Computed values

Compound & Symmetry & Case & Functional & Remark & Result \\
\hline
ZrAlB$_{4}$ & Pmmm, No. 47 & (001) biaxial strain, ε$_{∥}$ = +2%, ε$_{⊥}$ = 0 & PET-MAD-S 1.6 (machine-learned potential) & - & E(ε) − E(0) 9.989 meV/atom; mean in-plane stress σ$_{∥}$ (positive = tensile) 8.116 GPa \\
CaCu$_{5}$ & P6/mmm, No. 191 & (0001) biaxial strain, ε$_{∥}$ = +1.5%, ε$_{⊥}$ = 0 & PBEsol & doubtful & E(ε) − E(0) 3.629 meV/atom \\
LuIn$_{2}$Ga & P4/mmm, No. 123 & +1.6% uniaxial deformation along [100] & PBEsol & doubtful & E(ε) − E(0) 1.057 meV/atom \\
ordered W$_{0.5}$Mo$_{0.5}$SSe & P$\bar{6}$m2, No. 187 & (0001) biaxial strain, ε$_{∥}$ = +3.6%, ε$_{⊥}$ = 0 & rev-vdW-DF2 & - & E(ε) − E(0) 37.69 meV/atom; mean in-plane stress σ$_{∥}$ (positive = tensile) 7.935 GPa \\
ordered In$_{0.5}$Ga$_{0.5}$P & P3m1, No. 156 & ε$_{biax}$ = +4.5% in the (0001) plane & GFN1-xTB (tight binding) & - & E(ε) − E(0) 38.43 meV/atom; mean in-plane stress σ$_{∥}$ (positive = tensile) 5.300 GPa \\
murashkoite (FeP) & - & ε$_{biax}$ = -1% in the (001) plane & PET-OMat-S (machine-learned potential) & not the ground state & E(ε) − E(0) 2.773 meV/atom; mean in-plane stress σ$_{∥}$ (positive = tensile) -3.986 GPa \\
Sr$_{2}$MnS$_{4}$ & I4/mmm, No. 139 & ε$_{biax}$ = +2.4% in the (001) plane & PBEsol & doubtful & E(ε) − E(0) 7.929 meV/atom \\
ordered Ge$_{0.25}$Si$_{0.75}$ & P3m1, No. 156 & ε$_{biax}$ = -2% in the (10$\bar{1}$0) plane & Tersoff (force field) & - & E(ε) − E(0) 10.05 meV/atom; mean in-plane stress σ$_{∥}$ (positive = tensile) -3.974 GPa \\
NbCoCu & Imma, No. 74 & ε$_{biax}$ = -1.6% in the (001) plane & PET-OMat-S (machine-learned potential) & - & E(ε) − E(0) 5.913 meV/atom; mean in-plane stress σ$_{∥}$ (positive = tensile) -4.529 GPa \\
MgZn3O4 & P-43m & +3% uniaxial strain along [001] & PBE & - & E(ε) − E(0) 2.157 meV/atom; uniaxial stress σ (positive in tension) 2.009 GPa \\
InGa4Al3Sb8 & R3m & -1.2% biaxial strain in the (10-10) plane & PET-MAD-S 1.6 (machine-learned potential) & - & E(ε) − E(0) 2.445 meV/atom; mean in-plane stress σ$_{∥}$ (positive = tensile) -1.149 GPa \\
YScSi2O7 & C2 & +5.4% shear strain between [010] and [100] & PBEsol & - & E(ε) − E(0) 6.411 meV/atom; shear stress σ$_{s}$ 3.110 GPa \\
ordered Sn$_{0.25}$Si$_{0.75}$ & P$\bar{4}$m2, No. 115 & ε$_{biax}$ = -3% in the (001) plane & PBE & - & E(ε) − E(0) 18.38 meV/atom; mean in-plane stress σ$_{∥}$ (positive = tensile) -4.233 GPa \\
In$_{5}$AlP$_{4}$As$_{2}$ & P3m1, No. 156 & (0001) biaxial strain, ε$_{∥}$ = -3%, ε$_{⊥}$ = 0 & MACE-MPA-0 (machine-learned potential) & - & E(ε) − E(0) 24.89 meV/atom; mean in-plane stress σ$_{∥}$ (positive = tensile) -5.345 GPa \\
YScInN$_{3}$ & Imm2, No. 44 & applied [001]–[100] shear of +5.4% & PET-OMat-S (machine-learned potential) & - & E(ε) − E(0) 6.903 meV/atom; shear stress σ$_{s}$ 2.964 GPa \\
ordered Ge$_{2.5}$Sn$_{0.5}$N$_{4}$ & Pm, No. 6 & ε$_{biax}$ = +1% in the (100) plane & PBE & - & E(ε) − E(0) 2.268 meV/atom; mean in-plane stress σ$_{∥}$ (positive = tensile) 2.695 GPa \\
ZrTi7N4 & Amm2 & -1% uniaxial strain along [001] & PET-MAD-S 1.6 (machine-learned potential) & - & E(ε) − E(0) 1.416 meV/atom; uniaxial stress σ (positive in tension) -3.623 GPa \\
hexagonal WSi2 & P6222 & +2.4% biaxial strain in the (0001) plane, other dimensions held & PBE & - & E(ε) − E(0) 22.34 meV/atom; mean in-plane stress σ$_{∥}$ (positive = tensile) 10.34 GPa \\
HgBr$_{2}$ & P4$_{2}$/nmc, No. 137 & (001) biaxial strain, ε$_{∥}$ = -3%, ε$_{⊥}$ = 0 & r2SCAN+D3(BJ) & - & E(ε) − E(0) 8.309 meV/atom; mean in-plane stress σ$_{∥}$ (positive = tensile) -1.386 GPa \\
anhydrite (CaSO$_{4}$) & - & ε$_{biax}$ = -1.5% in the (010) plane & LDA & - & E(ε) − E(0) 3.012 meV/atom; mean in-plane stress σ$_{∥}$ (positive = tensile) -2.752 GPa \\
BeGa2O4 & P21/m & +3.6% biaxial strain in the (001) plane & GFN1-xTB (tight binding) & - & E(ε) − E(0) 17.12 meV/atom; mean in-plane stress σ$_{∥}$ (positive = tensile) 6.268 GPa \\
Fe$_{6}$GaSn & P4/mmm, No. 123 & applied [100]–[001] shear of +0.75% & SevenNet-0 (machine-learned potential) & - & E(ε) − E(0) 0.192 meV/atom; shear stress σ$_{s}$ 0.628 GPa \\
IrPtGeSi & Pm, No. 6 & ε$_{biax}$ = -1.5% in the (001) plane & PET-OMAD-S (machine-learned potential) & - & E(ε) − E(0) 6.523 meV/atom; mean in-plane stress σ$_{∥}$ (positive = tensile) -4.758 GPa \\
Ga$_{3}$P$_{2}$Sb & P3m1, No. 156 & ε$_{biax}$ = -2% in the (0001) plane & PET-OMAD-S (machine-learned potential) & - & E(ε) − E(0) 8.412 meV/atom; mean in-plane stress σ$_{∥}$ (positive = tensile) -3.009 GPa \\